DFT results

| formula | space group | functional | result |
|---|---|---|---|
| IrPtSc2 | #123 | DFT-r2SCAN | wavelength (dip in reflectance) 410 nm; reflectance (dip in reflectance) 27 % |
| Li2NpO6Y | #148 | r2SCAN shifted to the HSE06 gap + SOC | refractive index at long wavelengths 2.07; electronic permittivity 4.28; refractive index at 589 nm 2.16; birefringence at long wavelengths 0.038; birefringence at 589 nm 0.059; Abbe number 12 |
| GeRb2Te3 | #12 | r2SCAN+rVV10 | energy of formation -0.75 eV per atom |
| Ba3Sr4Ag4 | Immm | DFT-r2SCAN | computed band gap 0.00 eV |
| weberite-type F7MgNa2Sc | - | r2SCAN shifted to the HSE06 gap | onset of direct absorption at 1 per μm 8.85 eV; computed onset above band gap 0.18 eV; onset of direct absorption at 10 per μm 9.53 eV; direct absorption at 589 nm 0.00 per μm; efficiency of an ideal solar cell 0.5 μm thick by direct absorption 0.0 % |
| C2MoNp | #62 | DFT-r2SCAN | states at Fermi level with spin-orbit coupling 0.50 per eV per atom |
| In3La5O | #140 | DFT-r2SCAN | mean Bader basin volume (La) 27.0 Å³; mean Bader basin volume (In) 42.7 Å³; mean Bader basin volume (O) 14.7 Å³ |
| Na2S6UZr2 | #12 | DFT-r2SCAN | states at Fermi level with spin-orbit coupling 0.36 per eV per atom |
| CaOs2P2 | #139 | DFT-r2SCAN | interband ε2 (3 eV) 12; interband ε2 (5 eV) 6.9 |
| BaNi2Si2 | #129 | DFT-r2SCAN | states at the Fermi level 0.47 per eV per atom |
| TiOCl (titanium(III) oxychloride) | #59 | DFT-HSE06 | sizes of the largest moments within atomic spheres (Ti) 0.68 μB |
| Ga3MnSc2 | #194 | DFT-r2SCAN | net moment 0.35 μB per atom |
| Fr5TlCl6 | C2/m | r2SCAN+rVV10 | electrons per atom (filled shells, Tl 6s) 2.0; band centre from the valence band top (filled shells, Tl 6s) -2.87 eV; electrons per atom (filled shells, Tl 6p) 0.7; electrons per atom (filled shells, Cl 3p) 5.7; band centre from the valence band top (filled shells, Cl 3p) -0.97 eV |
| ScZn2 | #74 | DFT-r2SCAN | nearest neighbours (Zn–Zn) 2.48 Å; nearest neighbours (Sc–Zn) 2.91 Å |
| AgBiO6Y2 | #146 | DFT-r2SCAN | mean Bader basin volume (Ag) 19.8 Å³; mean Bader basin volume (Y) 12.9 Å³; mean Bader basin volume (Bi) 13.2 Å³; mean Bader basin volume (O) 14.9 Å³ |
| Ge2SiTe3Y6 | #12 | DFT-HSE06 | computed band gap 0.00 eV |